According to DFT-r2SCAN, orthorhombic Ga<sub>8</sub>Rh<sub>3</sub>Dy<sub>3</sub> in Immm, No. 71 has a mean Bader atomic volume of dysprosium of 16.6 Å³, a mean Bader atomic volume of rhodium of 19.3 Å³ and a mean Bader atomic volume of gallium of 17.5 Å³.
According to DFT-r2SCAN, Sc5Ir2Au2 in Cmce has a mean Bader atomic volume of scandium of 11.2 Å³, a mean Bader atomic volume of iridium of 28.7 Å³ and a mean Bader atomic volume of gold of 32.4 Å³.
At the DFT-r2SCAN level, CaTiN2 in P4/nmm shows a mean Bader atomic volume of calcium of 13.1 Å³, a mean Bader atomic volume of titanium of 7.8 Å³ and a mean Bader atomic volume of nitrogen of 16.5 Å³.
According to DFT-r2SCAN, rhombohedral AlNi<sub>16</sub>La<sub>2</sub> in R3m, No. 160 has a mean Bader atomic volume of lanthanum of 19.0 Å³, a mean Bader atomic volume of nickel of 12.5 Å³ and a mean Bader atomic volume of aluminum of 6.1 Å³.
At the r2SCAN+rVV10 level, monoclinic MnAgTe<sub>2</sub> in P2<sub>1</sub>/m, No. 11 shows a mean Bader atomic volume of silver of 21.7 Å³, a mean Bader atomic volume of manganese of 13.1 Å³ and a mean Bader atomic volume of tellurium of 34.6 Å³.
At the DFT-r2SCAN level, tetragonal PdNi<sub>2</sub>Cr in P4/mmm, No. 123 shows a mean Bader atomic volume of chromium of 10.6 Å³, a mean Bader atomic volume of nickel of 12.0 Å³ and a mean Bader atomic volume of palladium of 14.6 Å³.
At the DFT-r2SCAN level, monoclinic Ag<sub>2</sub>PdRhBa<sub>8</sub> in P2/m, No. 10 shows a mean Bader atomic volume of barium of 44.8 Å³, a mean Bader atomic volume of rhodium of 47.7 Å³, a mean Bader atomic volume of palladium of 49.5 Å³ and a mean Bader atomic volume of silver of 55.6 Å³.
According to DFT-r2SCAN, MgCo6Ge6 in P6/mmm has a mean Bader atomic volume of magnesium of 5.5 Å³, a mean Bader atomic volume of cobalt of 11.5 Å³ and a mean Bader atomic volume of germanium of 15.3 Å³.
According to DFT-r2SCAN, YRuIn in P-62m has a mean Bader atomic volume of yttrium of 15.7 Å³, a mean Bader atomic volume of ruthenium of 25.9 Å³ and a mean Bader atomic volume of indium of 21.7 Å³.
At the DFT-r2SCAN level, hexagonal Al<sub>5</sub>Ba<sub>5</sub>Sb in P-6m2, No. 187 shows a mean Bader atomic volume of barium of 30.9 Å³, a mean Bader atomic volume of aluminum of 28.2 Å³ and a mean Bader atomic volume of antimony of 60.2 Å³.
At the DFT-r2SCAN level, triclinic Ti<sub>5</sub>Bi<sub>4</sub>Sr<sub>2</sub>O<sub>18</sub> in P1, No. 1 shows a mean Bader atomic volume of strontium of 15.3 Å³, a mean Bader atomic volume of bismuth of 18.1 Å³, a mean Bader atomic volume of titanium of 7.0 Å³ and a mean Bader atomic volume of oxygen of 12.8 Å³.
At the r2SCAN+rVV10 level, monoclinic TaSeBr in C2/m, No. 12 shows a mean Bader atomic volume of tantalum of 14.3 Å³, a mean Bader atomic volume of selenium of 28.6 Å³ and a mean Bader atomic volume of bromine of 27.4 Å³.
According to r2SCAN+rVV10, monoclinic Sc<sub>2</sub>GeTe<sub>4</sub> in C2/m, No. 12 has a mean Bader atomic volume of scandium of 11.9 Å³, a mean Bader atomic volume of germanium of 19.8 Å³ and a mean Bader atomic volume of tellurium of 40.7 Å³.
At the r2SCAN+U+rVV10 level, Mn2IBr2F in P3m1 shows a mean Bader atomic volume of manganese of 12.2 Å³, a mean Bader atomic volume of iodine of 38.5 Å³, a mean Bader atomic volume of bromine of 32.3 Å³ and a mean Bader atomic volume of fluorine of 15.2 Å³.
According to r2SCAN+U, monoclinic NaNi(SO<sub>4</sub>)F·2H<sub>2</sub>O in P2<sub>1</sub>/m, No. 11 has a mean Bader atomic volume of sodium of 8.6 Å³, a mean Bader atomic volume of nickel of 8.8 Å³, a mean Bader atomic volume of hydrogen of 1.7 Å³, a mean Bader atomic volume of sulfur of 3.5 Å³, a mean Bader atomic volume of oxygen of 15.3 Å³ and a mean Bader atomic volume of fluorine of 13.8 Å³.
At the r2SCAN+rVV10 level, tetragonal GaCd<sub>2</sub>AgSe<sub>4</sub> in I-42m, No. 121 shows a mean Bader atomic volume of silver of 24.1 Å³, a mean Bader atomic volume of cadmium of 21.8 Å³, a mean Bader atomic volume of gallium of 14.6 Å³ and a mean Bader atomic volume of selenium of 32.3 Å³.
At the DFT-r2SCAN level, V5MnRu2 in I4/mmm shows a mean Bader atomic volume of vanadium of 10.7 Å³, a mean Bader atomic volume of manganese of 14.6 Å³ and a mean Bader atomic volume of ruthenium of 17.9 Å³.
According to DFT-r2SCAN, tetragonal Ga<sub>4</sub>ZnCu<sub>3</sub>Y<sub>2</sub> in P-4m2, No. 115 has a mean Bader atomic volume of yttrium of 16.0 Å³, a mean Bader atomic volume of copper of 16.7 Å³, a mean Bader atomic volume of zinc of 16.2 Å³ and a mean Bader atomic volume of gallium of 18.0 Å³.
At the DFT-r2SCAN level, trigonal TiAmSbO<sub>6</sub> in P312, No. 149 shows a mean Bader atomic volume of americium of 18.4 Å³, a mean Bader atomic volume of titanium of 6.8 Å³, a mean Bader atomic volume of antimony of 8.8 Å³ and a mean Bader atomic volume of oxygen of 14.0 Å³.
At the r2SCAN+U level, hexagonal TiCo<sub>3</sub>O<sub>8</sub> in P6<sub>3</sub>mc, No. 186 shows a mean Bader atomic volume of cobalt of 6.6 Å³, a mean Bader atomic volume of titanium of 7.0 Å³ and a mean Bader atomic volume of oxygen of 11.5 Å³.
According to DFT-r2SCAN, monoclinic Cu<sub>5</sub>Si<sub>2</sub>S<sub>7</sub> in C2, No. 5 has a mean Bader atomic volume of copper of 13.2 Å³, a mean Bader atomic volume of silicon of 6.3 Å³ and a mean Bader atomic volume of sulfur of 23.6 Å³.
At the r2SCAN+rVV10 level, tetragonal LaSrSe<sub>2</sub>F in P4/nmm, No. 129 shows a mean Bader atomic volume of strontium of 18.2 Å³, a mean Bader atomic volume of lanthanum of 22.6 Å³, a mean Bader atomic volume of selenium of 38.3 Å³ and a mean Bader atomic volume of fluorine of 13.9 Å³.
At the DFT-r2SCAN level, Ba2YbAg5S6 in C2/m shows a mean Bader atomic volume of silver of 19.9 Å³, a mean Bader atomic volume of barium of 26.0 Å³, a mean Bader atomic volume of ytterbium of 15.1 Å³ and a mean Bader atomic volume of sulfur of 26.3 Å³.
According to r2SCAN+rVV10, AgTe3 in I4/mmm has a mean Bader atomic volume of silver of 21.5 Å³ and a mean Bader atomic volume of tellurium of 30.5 Å³.
According to DFT-r2SCAN, orthorhombic Y<sub>3</sub>O<sub>2</sub>N in Pnma, No. 62 has a mean Bader atomic volume of yttrium of 13.8 Å³, a mean Bader atomic volume of oxygen of 13.5 Å³ and a mean Bader atomic volume of nitrogen of 15.9 Å³.
At the r2SCAN+rVV10 level, Tl2AgPbBr6 in P21/c shows a mean Bader atomic volume of thallium of 31.2 Å³, a mean Bader atomic volume of silver of 18.1 Å³, a mean Bader atomic volume of lead of 22.6 Å³ and a mean Bader atomic volume of bromine of 35.3 Å³.
At the r2SCAN+U level, monoclinic Mo<sub>2</sub>CuCaBa<sub>2</sub>F<sub>14</sub> in C2/c, No. 15 shows a mean Bader atomic volume of barium of 23.7 Å³, a mean Bader atomic volume of calcium of 11.4 Å³, a mean Bader atomic volume of copper of 9.6 Å³, a mean Bader atomic volume of molybdenum of 12.5 Å³ and a mean Bader atomic volume of fluorine of 13.9 Å³.
At the DFT-r2SCAN level, hexagonal PdZr<sub>2</sub>As<sub>2</sub> in P6<sub>3</sub>/mmc, No. 194 shows a mean Bader atomic volume of zirconium of 14.9 Å³, a mean Bader atomic volume of palladium of 18.0 Å³ and a mean Bader atomic volume of arsenic of 23.3 Å³.
At the DFT-r2SCAN level, orthorhombic PtMgSc in Pnma, No. 62 shows a mean Bader atomic volume of scandium of 11.8 Å³, a mean Bader atomic volume of magnesium of 6.3 Å³ and a mean Bader atomic volume of platinum of 38.7 Å³.
According to r2SCAN+rVV10, trigonal Y<sub>3</sub>PoI<sub>7</sub> in P3m1, No. 156 has a mean Bader atomic volume of yttrium of 16.2 Å³, a mean Bader atomic volume of polonium of 51.1 Å³ and a mean Bader atomic volume of iodine of 49.9 Å³.
According to DFT-r2SCAN, tetragonal PuULi<sub>2</sub>N<sub>4</sub> in I-4m2, No. 119 has a mean Bader atomic volume of lithium of 3.5 Å³, a mean Bader atomic volume of uranium of 15.4 Å³, a mean Bader atomic volume of plutonium of 17.2 Å³ and a mean Bader atomic volume of nitrogen of 16.5 Å³.
According to r2SCAN+U, monoclinic Mn<sub>2</sub>Bi<sub>3</sub>O<sub>7</sub> in Cm, No. 8 has a mean Bader atomic volume of bismuth of 20.3 Å³, a mean Bader atomic volume of manganese of 9.1 Å³ and a mean Bader atomic volume of oxygen of 13.1 Å³.